DFT results

pristine Ru(0001), surface Ru atom (bonded to 9 Ru, and to Cl of the adsorbate; level with the adsorbate-free surface's top heavy atom; one of 4 alike) beside intact adsorbed HfCp2Cl2, coverage 0.99 per nm² by RPBE ΔSCF on r2SCAN+rVV10 geometries (remark: its lab check passed, but had no case like this; at best metastable, as a reacted form is lower) → core-level Ru 3d5/2 binding energy (from the Fermi level, calibrated to one measured line) 279.72 eV, core-level Ru 3d5/2 binding-energy shift (relative to the substrate's own line) -0.27 eV